{"formula": "isolated slab with 6 metal-atom layers built from bulk P21/c Hf₀.₅Zr₀.₅O₂ in the (1̄11) orientation", "case": "Hf and Zr in alternate planes, bare, doped with 1 Y for Hf and 1 interstitial H per 44 Å² cell, dopants in the outermost cation layer", "xc": "one-shot HSE06 on r²SCAN+rVV10 orbitals and geometries", "remark": "not checked against measurements", "solution energy, taking up bixbyite Y₂O₃ and H₂O and giving off monoclinic HfO₂ [eV per Y]": -1.533}
{"formula": "unsupported (0001)-oriented slab of 6 cation layers from the P-3m1 hexagonal polymorph of La₂O₃", "case": "indexed on a 3.9 × 3.9 × 6.1 Å cell, 2×2 cell, bare, 1 Y for La per 53 Å² cell, dopants in the middle layers", "xc": "one-shot HSE06 on r²SCAN+rVV10 orbitals and geometries", "remark": "not checked against measurements", "solution energy (taking up bixbyite Y2O3 and giving off hexagonal La2O3) [eV per Y]": 0.455}